First-principles data

formula & symmetry & system & method & remark & quadrupole coupling constant eQV_zz/h for titanium-47 [MHz] & EFG asymmetry parameter η \\
\hline
anatase titanium(IV) oxide & - & vanadium atom occupying a Ti lattice site, charge +2, spin 1/2, about C1 symmetry, nucleus: Ti with 6 O at 1.84 to 2.07 Å, 2.07 Å from the atom with the most spin & HSE06 & not checked against measurements; a lower, rearranged state exists & 21.1 & 0.14 \\
β-Ga2O3 & C2/m & Ti on Ga's site, charge 0, spin 1/2, on the Ga site with 6 O at a mean 2.00 Å, about Cs symmetry, nucleus: Ti with 6 O at 1.96 to 2.14 Å, part of the defect and with the most spin & HSE06 & not checked against measurements & 38.9 & 0.28 \\